Calculated properties

With BEEF-vdW, we obtain for VMgO₃ (Cmcm, no. 63) (remark: doubtful: it includes the strain energy of another functional's geometry) an E_form of -2.63 eV atom⁻¹.

Calculations on HfZrZn2Ga4 (I4/mmm) with PET-OMat-S (machine-learned potential) yield an E_form of -0.43 eV atom⁻¹.